{"compound": "YZrAs", "space_group": "P4/nmm, no. 129", "system": "(100) surface, 10.2-Å-thick slab", "method": "vdW-DF-cx", "density of states within about 0.2 eV of the Fermi level [states/eV per atom]": 1.077}
{"compound": "Ba3Sc2Bi4", "space_group": "C2/m, no. 12", "system": "(110) surface, 13.8-Å-thick slab", "method": "PET-MAD-S 1.6 (machine-learned potential)", "surface energy [J/m²]": 0.55}